Computed values

We ran r2SCAN on an O atom (bonded to 2 In and 2 Ga; 3.15 Å from the defect) at an O vacancy (charge 0; the missing O was bonded to 2 In and 1 Ga; nearest metals Ga at 1.5 Å, In at 1.9 Å, In at 2.4 Å, In at 3.2 Å and Ga at 3.3 Å) in amorphous indium-gallium oxide (2:1 In:Ga) (remark: such values missed their lab check; a learned potential made the glass) and found that its quadrupole coupling C_Q of ¹⁷O is 4.84 MHz and its field-gradient asymmetry η is 0.74.